Task: estimate the r²SCAN+D3(BJ) result for trigonal MoReS3Se in #156 (remark: without LO-TO splitting).
Answer: highest-frequency Γ mode without LO–TO splitting 463 cm^-1

Q: What does BLYP give for HfPt2O6 in P-31m (remark: doubtful)?
A: The harmonic average of the effective mass of holes over crystal directions is 2.270 m0.